Simulation summary

tetragonal Sr₂Pd₄ZnAs₃ (No. 115) | r²SCAN | spectral reflectance R(λ) at 450 nm: 36 % | spectral reflectance R(λ) at 550 nm: 53 % | spectral reflectance R(λ) at 633 nm: 58 % | spectral reflectance R(λ) at 650 nm: 57 %
hexagonal Ta₃NbS₆ (No. 182) | r²SCAN | principal EFG component Vzz at the Nb site: 0.39 ×10²¹ V/m² | quadrupole asymmetry parameter for niobium: 0.00 | Nb quadrupolar coupling constant CQ (absolute value): 2.99 MHz | frequency of the uppermost Nb NQR line: 0.499 MHz | principal EFG component Vzz at the S site: 2.11 ×10²¹ V/m² | quadrupole asymmetry parameter for sulfur: 0.17
Rb2MoF7 (Pmn21) | r2SCAN+U | NN Mo–F separation: 1.93 Å | NN Rb–F separation: 2.82 Å
monoclinic BaCaCoN₂ (No. 12) | r²SCAN | elastic stiffness C46: 3.6 GPa
Na3MnTi2Se6 (P-1) | r²SCAN | manganese 3d occupation number per atom: 5.3 | VBM-referenced center of mass of the occupied Mn 3d partial DOS: -3.26 eV | titanium 3d occupation number per atom: 2.6 | VBM-referenced center of mass of the occupied Ti 3d partial DOS: -2.68 eV | selenium 4p occupation number per atom: 4.9 | VBM-referenced center of mass of the occupied Se 4p partial DOS: -3.05 eV
BaZnOSe (Cmcm) | r²SCAN | Zn quadrupolar coupling constant CQ (absolute value): 4.25 MHz | frequency of the uppermost Zn NQR line: 1.13 MHz | principal EFG component Vzz at the O site: 7.10 ×10²¹ V/m² | quadrupole asymmetry parameter for oxygen: 0.03 | O quadrupolar coupling constant CQ (absolute value): 4.40 MHz | frequency of the uppermost O NQR line: 1.32 MHz
tetragonal Sr₂Ag₅Zn₂ (No. 123) | r²SCAN | optical absorption per unit volume of a small spherical particle in water between 400 and 700 nm: 25 μm²/μm³ | optical absorption per unit volume of a small spherical particle in water between 700 and 1350 nm: 3.6 μm²/μm³
orthorhombic KHg₂(SO₃)Cl₃ (No. 36) | r2SCAN+rVV10 | m*h,a: 2.9 m₀ | c-axis hole mass mh,c: 2.9 m₀
orthorhombic K₃LuSi₃O₉ (No. 31) | r²SCAN | electron effective mass m*: 0.62 m₀
trigonal potassium hexafluoroiridate(IV) (No. 164) | HSE | maximum magnitude of the atomic-sphere moment μ(Ir): 0.55 μ_B
orthorhombic SrPd₅Si₂ (No. 71) | r²SCAN | bulk modulus B: 115 GPa
orthorhombic La₃Cu₃Zn (No. 63) | r²SCAN | bandwidth of hyperbolic dispersion: 0.00 eV | average interband contribution to Im(ε) in the 800–2500 nm range: 60